Computed values

When the [Ta(C2H4O2)(OH)3(H2O)] species in an aqueous medium (distorted octahedral, singlet, ligand bound by 2 alcohol O; ligand, in any protonation state: ethylene glycol) is calculated with B3LYP-D4/C-PCM with no outer waters, the shortest bond length from Ta to the ligand's alcohol O is 1.973 Å, the longest bond length from Ta to the ligand's alcohol O is 1.995 Å, the shortest bond length from Ta to hydroxide is 1.933 Å, the longest bond length from Ta to hydroxide is 1.958 Å and the bond length from Ta to water is 2.334 Å.